First-principles data

B3PW91 predicts that monoclinic MgGeP₂O₈ (space group C2/m) has a calculated minimum vertical band gap of 5.872 eV.